Calculated properties

Crystal & Space group & System & Functional & Remark & Result \\
\hline
4H-SiC & - & fluorine–silicon defect pair (F$_\text{C}$–Si$_\text{C}$), 4H polytype, charge 0, spin 1/2, on the quasi-cubic site of C and the quasi-cubic site of C, about C1 symmetry, nucleus: Si with 3 C at 1.86 to 1.88 Å, with the most spin & r²SCAN on HSE06 geometries & - & net spin on the atom (in its Voronoi cell) 0.418 electrons \\
wurtzite GaN & P63mc & F on N's site next to Mn on Ga's site, charge -1, spin 5/2, about C1 symmetry, nucleus: Ga with 4 N at 1.91 to 1.97 Å, 3.15 Å from the atom with the most spin & PBEsol on HSE06 geometries & - & quadrupole coupling eQVzz/h of ⁶⁹Ga -9.58 MHz; net spin on the atom (in its Voronoi cell) 0.015 electrons \\
surface reaction Si$_2$H$_6$_ad → SiH$_3$SiH$_2$_ad + H_ad on Si-terminated MoSi$_2$(112) (tetragonal phase) in the presence of 5.6 coadsorbed I per nm² & - & 1.24 nm² cell & rev-vdW-DF2 & this method missed its lab check on clean surfaces' barriers; the surface itself rearranges; the barrier may be far too high, as the path may not begin at the reactant's lowest pose; the layer rearranges into a higher form than its reference, and a lower one may exist; the search may have missed a lower arrangement of the layer & activation barrier from the adsorbed reactant 0.74 eV \\
O adatom on Ir(211) precovered with 1.6 hexafluoroacetylacetonate per nm² & - & 1.82 nm² cell, hfac: hexafluoroacetylacetonate & rev-vdW-DF2 & this method missed its lab check on clean surfaces & formation energy (against H2O(g) and H2(g)) 0.02 eV \\
a single Mo adatom on Pt(111) with a quarter monolayer of S & - & - & RPBE & not checked against measurements; the adatom is metastable, as it's lower once it enters or rearranges the surface; it has partly or wholly broken a bond of the surface; the added element's arrangement is assumed & hopping diffusion barrier in the easiest direction 0.470 eV \\
the reaction Cu(cyclo[CCHCHCHCH])(P(CH3)3)* → Cu(P(CH3)3)* + cyclo[CCHCHCHCH]* on Al-terminated θ-CuAl2(001) & - & - & rev-vdW-DF2 & this method puts whole depositions too far uphill & reaction energy (each species adsorbed separately) -0.72 eV \\
amorphous Hf2Si2O5N2 & - & reaction Si-O + HCl → Si-Cl + H-O of one molecule with one Si-O bond, at one 1.6 Å bond picked for a low transition state and for a low product, with the attacked Si bonded to 3 O and 1 N, and the leaving O to 1 Si and 1 Hf at an angle of 137° to the bond, at the transition state & r²SCAN+rVV10 & a learned potential made the glass; the attacked bond doesn't fully break; a higher saddle may lie on the way & imaginary wavenumber with the rest of the glass held still 41 cm-1; distance from the attacked Si to the leaving O 1.65 Å; distance from the attacked Si to the molecule's Cl 3.14 Å; distance from the molecule's Cl to the transferred H 1.57 Å; distance from the leaving O to the transferred H 1.19 Å \\
bare (111) face of Pd & - & recoil ejection of Pd from the surface, kick along the outward normal to the Pd atom, which has 9 Pd-Pd bonds to the surface and is outermost, 0.79 nm² cell at 0 K & r2SCAN & this method missed its lab check on differences between elements' cohesive energies; r2SCAN probably overstates the slab's magnetism & frozen-atom removal energy (to take neutral Pd far away with every atom frozen) 5.22 eV \\
aqueous-phase process [Ca(C$_6$H$_5$O$_2$)(H$_2$O)$_5$]⁺ + H$_2$O → [Ca(C$_6$H$_4$O$_2$)(H$_2$O)$_6$] + H⁺ & - & ligand, in any protonation state: catecholate & LC-ωPBE-D3(BJ)/SMD//B3LYP-D4 with no outer waters and a literature proton hydration energy & the same calculation in ωB97M-V/SMD missed its lab check; the method's mean absolute error on like measurements is 4.1 log units & pKa at 25 °C 16.0 \\
Co(CH$_2$CHCH$_2$)(CO)$_2$* → Co(CO)$_2$* + CH$_2$CHCH$_2$* on Co/Si-terminated CoSi$_2$(110) & - & - & r²SCAN+rVV10//rev-vdW-DF2 & this method puts whole depositions too far uphill & reaction energy (each species adsorbed separately) -0.36 eV \\
Cu(Me-amd)(g) + O(g) → Cu(CH$_3$NC(CH$_2$)NCH$_3$)(g) + OH(g) & - & Me-amd: N,N'-dimethylacetamidinate & ωB97M-V//ωB97X-D3(BJ) & this method missed its lab check on transition metals' reaction enthalpies & reaction enthalpy at 298 K -25.1 kJ/mol; Gibbs energy of reaction at 100 °C and 1 bar -31.9 kJ/mol; Gibbs energy of reaction at 200 °C and 1 bar -34.2 kJ/mol; Gibbs energy of reaction at 300 °C and 1 bar -36.7 kJ/mol; Gibbs energy of reaction at 400 °C and 1 bar -39.3 kJ/mol \\
a-InGaZnO$_4$ with 6.9 surface OH sites per nm² & - & band of the In-O stretch of OH bonded to In and Zn (mixed with the Al-O stretch of O bonded to Al, Ga and In; Ga-O stretch of O bonded to Al, Ga and In; 2 modes per cell) at the reacting site after the step O-H* + O-AlMe2* → (O)2AlMe* + CH4 (earlier: AlMe3 monomer binds at O-H and loses Me as CH4), 1.2 nm² cell & rev-vdW-DF2 & not checked against measurements; one small patch, and a learned potential made the glass; the product may have lower forms & infrared intensity (per cell, field normal to the surface) 35 km/mol \\